Calculated properties

We ran r2SCAN+rVV10 on a surface O atom (bonded to 2 La, and to Si of the adsorbate; 0.1 Å above the adsorbate-free surface's top heavy atom) beside reacted SiHCl3 (split into Cl2HSi (on O) and Cl (on La)) on hydroxyl-covered hexagonal La2O3(0001) bearing 10.0 OH groups per square nanometer (adsorbed at an areal density of 0.83/nm²) (remark: one of several forms of this termination; the surface is metastable, as it has a lower form; other products may be lower) and found that its d_min(O–La) is 2.49 Å, its length of the longest oxygen–lanthanum bond is 2.69 Å and its d(O–Si_ads) is 1.58 Å.